First-principles data

Crystal & Symmetry & Method & Theoretical energy difference ΔE (absorption onset minus band gap) [eV] & Threshold energy for direct absorption of 10 per micrometer [eV] & Direct-transition absorption coefficient α(589 nm) [per μm] & η$_{max}$ of an ideal 0.5 μm thick solar cell (direct transitions only) [%] \\
\hline
Li2YAcTe4 & P2/m & r2SCAN+rVV10 shifted to the HSE06 gap & 0.90 & 2.76 & 0.085 & 8.1 \\